Simulation summary

crystal  case  functional  remark  activation barrier with respect to the separately adsorbed reactants [eV]
MoOCl3* + H* → MoOCl2* + HCl* on Mo(110) predosed to 10.7 H per nm²  1.12 nm² cell  rev-vdW-DF2  this method missed its lab check on clean surfaces' barriers; it may split as it lands; the barrier may be too high, as the path starts above the reactants' lowest state; the path's real top is probably higher; only an estimate, as no saddle converged  2.34
Rh(CH2CHCH2)(CO)2* + O* → Rh(CO)2* + CH2CH(CH2)O* on Rh(211) predosed to 7.5 O per nm²  1.07 nm² cell  optB88-vdW//rev-vdW-DF2  the same calculation in rev-vdW-DF2 missed its lab check on clean surfaces' barriers; the layer rearranges into a higher form than its reference, and a lower one may exist; the barrier may be too low, as DFT didn't follow the whole path; DFT didn't follow the whole path  1.63
the reaction Ru(CH3)Cp(CO)2* + O* → Ru(CH2)Cp(CO)2* + OH* on Ru(0001) precovered with 10.1 O per nm²  1.59 nm² cell  RPBE//rev-vdW-DF2  the barrier may be too high, as the path starts above the reactants' lowest state  0.60
reaction TiCp2* + H* → Ti(Cp)* + CpH* on Si/Ti-terminated C54-TiSi2(131) (axes a < b < c)  -  optB88-vdW//rev-vdW-DF2  the same calculation in rev-vdW-DF2 missed its lab check; an adsorbate's ring lies on the surface, and has nearly left its metal; only an estimate, as no saddle converged  1.94
the reaction Mo(N(CH3)2)4(NH)* + H* → Mo(N(CH3)2)3(NH)* + HN(CH3)2* on Mo/N-terminated β-Mo2N(001)  -  optB88-vdW//rev-vdW-DF2  the same calculation in rev-vdW-DF2 missed its lab check  1.28
step in which adsorbed CH2CH2I and adsorbed O react to give adsorbed CH2ICH and adsorbed OH on W(110)  -  rev-vdW-DF2  this method missed its lab check; the path's real top is probably higher; only an estimate, as no saddle converged; the top lies below the separated reactants or products  0.48
reaction of adsorbed MoO(OH)Br2 with adsorbed H to form adsorbed MoOBr2 and adsorbed H2O on the Si-terminated (110) facet of Mo5Si3  -  optB88-vdW//rev-vdW-DF2  the same calculation in rev-vdW-DF2 missed its lab check; only an estimate, as no saddle converged  1.87
reaction Zr(MeCp)* + H* → Zr* + MeCpH* on Al-terminated D023-ZrAl3(110)  MeCpH: 1-methylcyclopentadiene  r2SCAN+rVV10//rev-vdW-DF2  the same calculation in rev-vdW-DF2 missed its lab check; the path's real top is probably higher; a lower minimum lies just before the saddle; only an estimate, as no saddle converged  3.08
*WCl5 + *H → *WCl4 + *HCl on tetragonal WSi2(112), Si-terminated, with 7.2 H/nm² preadsorbed  1.24 nm² cell  r2SCAN+rVV10//rev-vdW-DF2  the same calculation in rev-vdW-DF2 missed its lab check on clean surfaces' barriers; the layer rearranges into a higher form than its reference, and a lower one may exist; the barrier may be too low, as DFT didn't follow the whole path; DFT didn't follow the whole path  1.64
reaction Cu(hfac)2* + O* → Cu(hfac)* + CF3C(O)2CHC(CF3)O* on Cu(111)  hfac: hexafluoroacetylacetonate  r2SCAN+rVV10//rev-vdW-DF2  the same calculation in rev-vdW-DF2 missed its lab check; only an estimate, as no saddle converged  0.52
*AlH(CH3)2Cl + *Cu → *Al(CH3)2Cl + *CuH on CuAl(001) (η2, Al/Cu-terminated, cell axes b < c < a)  -  optB88-vdW//rev-vdW-DF2  the same calculation in rev-vdW-DF2 missed its lab check; the saddle is only one stage's, and another may be higher; DFT didn't follow the whole path  0.70
the reaction MoO2Br2* + Si* → MoO2Br* + SiBr* on Si-terminated tetragonal MoSi2(112) precovered with 16.9 Si per nm²  1.24 nm² cell  r2SCAN+rVV10//rev-vdW-DF2  the same calculation in rev-vdW-DF2 missed its lab check on clean surfaces' barriers; the surface itself rearranges; the layer rearranges into a lower form than its reference; the layer has a lower arrangement that the search missed  0.91
step in which adsorbed Pt(C2H5)F5 and adsorbed H react to give adsorbed PtF5 and adsorbed C2H6 on Pt(111)  -  optB88-vdW//rev-vdW-DF2  the same calculation in rev-vdW-DF2 missed its lab check; only an estimate, as no saddle converged  1.76
surface step MoF6* + Si* → MoF5* + SiF* on the Si-terminated Mo3Si(110) surface carrying 8.9 preadsorbed Si per nm²  1.35 nm² cell  rev-vdW-DF2  this method missed its lab check on clean surfaces' barriers; the barrier may be far too high, as the path may not begin at the reactant's lowest pose; the barrier may be too low, as DFT didn't follow the whole path; DFT didn't follow the whole path  1.14
the reaction IrCp(CO)2* + O* → Ir(CO)2* + cyclo[CH(O)CHCHCHCH]* on Ir(211) precovered with 7.7 O per nm²  1.82 nm² cell  RPBE//rev-vdW-DF2  an adsorbed state may be short-lived; a lower path, on which other bonds change too, may exist; only an estimate, as no saddle converged  2.42
the reaction Al(CH3)2Cl* + Ti(CH3)Cl3* → Al(CH3)2Cl2* + Ti(CH3)Cl2* on Al-terminated Al3Ti(110)  -  rev-vdW-DF2  this method missed its lab check; an adsorbate has partly split; further bonds break past the saddle  0.73